Q: What does PBEsol on HSE06 geometries give for a substitutional technetium dopant in diamond cubic Si (charge 0, spin 1/2, about D2d symmetry, nucleus: Si with 4 Si at 2.35 to 2.36 Å, 3.87 Å from the atom with the most spin, mean of 8 alike) (remark: another electronic state than HSE06's; not a gapped ground state in this method)?
A: The net spin on the atom (in its Voronoi cell) is 0.003 electrons.

Q: What does r2SCAN on HSE06 geometries give for a hydrogen–vacancy defect pair (H_i–V_Si) in 4H-SiC (4H polytype, charge 0, spin 3/2, on the hexagonal site of Si, about C3v symmetry, nucleus: Si with 4 C at 1.88 to 1.89 Å, 4.61 Å from the atom with the most spin, mean of 3 alike) (remark: a state with opposed spins is lower; not HSE06's ground state)?
A: The net spin on the atom (in its Voronoi cell) is 0.007 electrons.

Q: What does HSE06 give for As on O's site in monoclinic HfO2 (space group P21/c) (charge +2, spin 1/2, on the O site with 3 Hf at a mean 2.08 Å, about C1 symmetry, nucleus: Hf with 6 O at 2.04 to 2.19 Å and 1 As at 2.56 Å, 2.56 Å from the atom with the most spin) (remark: this charge is never the stable one)?
A: The net spin on the atom (in its Voronoi cell) is 0.052 electrons, the net s spin on the atom (in its PAW sphere) is 0.001 electrons, the net p spin on the atom (in its PAW sphere) is 0.002 electrons and the net d spin on the atom (in its PAW sphere) is 0.036 electrons.

Q: What does HSE06 give for a hydrogen–phosphorus defect pair (H_i–P_Si) in β-Si3N4 (space group P63/m) (charge +1, spin 1/2, about C1 symmetry, nucleus: Si with 4 N at 1.72 to 1.78 Å, 2.7 Å from the atom with the most spin, mean of 2 alike) (remark: this charge is never the stable one)?
A: The net spin on the atom (in its Voronoi cell) is -0.001 electrons.

Q: What does DD-PBE0 on HSE06 geometries give for B on Si's site next to interstitial Cu in alpha-quartz SiO2 (space group P3221) (charge +1, spin 1/2, about C1 symmetry, nucleus: Cu with 3 O at 1.84 to 2.00 Å and 1 B at 2.53 Å, part of the defect and with the most spin)?
A: The net spin on the atom (in its Voronoi cell) is 0.841 electrons.

Task: estimate the r2SCAN on HSE06 geometries result for a hydrogen–nitrogen defect pair (H_i–N_C) in cubic diamond (C) (charge +1, spin 1/2, about C3v symmetry, nucleus: C with 4 C at 1.52 to 1.55 Å, 2.27 Å from the atom with the most spin, mean of 3 alike).
Answer: net spin on the atom (in its Voronoi cell) 0.035 electrons

Q: What does DD-PBE0 on HSE06 geometries give for a magnesium dopant on a tin site in rutile SnO2 (space group P42/mnm) (charge +1, spin 3/2, about Cs symmetry, nucleus: Sn with 6 O at 2.01 to 2.16 Å, 2.16 Å from the atom with the most spin, mean of 2 alike) (remark: a lower, rearranged state exists; the ground state is unsure)?
A: The net spin on the atom (in its Voronoi cell) is -0.006 electrons.

Task: estimate the DD-PBE0 on HSE06 geometries result for interstitial H next to interstitial H in MgO (space group Fm-3m) (charge -1, spin 1/2, about D2h symmetry, nucleus: Mg with 2 H at 1.76 Å and 4 O at 2.03 to 2.14 Å, 1.76 Å from the atom with the most spin, mean of 2 alike) (remark: this charge is never the stable one).
Answer: net spin on the atom (in its Voronoi cell) 0.006 electrons

Q: What does PBEsol on HSE06 geometries give for a vacancy of P in zinc-blende GaP (space group F-43m) (charge +2, spin 1/2, about C3v symmetry, nucleus: P with 4 Ga at 2.35 to 2.36 Å, 5.77 Å from the atom with the most spin, mean of 3 alike) (remark: this charge is never the stable one)?
A: The net spin on the atom (in its Voronoi cell) is 0.008 electrons.

Task: estimate the DD-PBE0 on HSE06 geometries result for an iron dopant on a silicon site in sinoite (Si2N2O) (charge 0, spin 2, about C1 symmetry, nucleus: Si with 1 O at 1.62 Å and 3 N at 1.70 to 1.73 Å, 3.11 Å from the atom with the most spin).
Answer: net spin on the atom (in its Voronoi cell) 0.016 electrons

Q: What does DD-PBE0 on HSE06 geometries give for carbon in an interstitial position in zinc-blende Si0.5Ge0.5 (space group F-43m) (an ordered alloy, charge -1, spin 1/2, about Cs symmetry, nucleus: C with 2 Si at 1.78 Å and 1 Ge at 1.88 Å, part of the defect, 1.88 Å from the atom with the most spin)?
A: The net spin on the atom (in its Voronoi cell) is 0.016 electrons.